Calculated properties

orthorhombic KGd3O2NI3 (Fmmm, no. 69) by r2SCAN+rVV10 => maximum local magnetic moment 6.84 Bohr magnetons, spontaneous magnetization 0.00 T, energy change from FM to the most stable non-FM ordering -8 meV per magnetic atom
rhombohedral BaSr3Te2Se2 (R-3m, no. 166), (01-18)-oriented surface by r2SCAN => specific surface energy 0.34 J/m2
rhombohedral PdCu5AlAs2 (R3m, no. 160) by r2SCAN => G-modulus 15 GPa, E 42 GPa
trigonal Tm2MgCS2 (P-3m1, no. 164), (01-12)-oriented surface, against: TiO2 by r2SCAN+rVV10 (remark: 4f levels left out) => semilocal ionisation potential IP = E_vac − EV 4.22 eV, E_vac − E_CBM (semilocal DFT) 3.46 eV